Simulation summary

We ran SOGGA on Be2Si2As3P (space group C2) (remark: doubtful: it includes the strain energy of another functional's geometry) and found that its excess enthalpy over a mechanical mixture of I-42d BeSiP$_2$ and I-42d BeSiAs$_2$ is 3.527 meV/atom.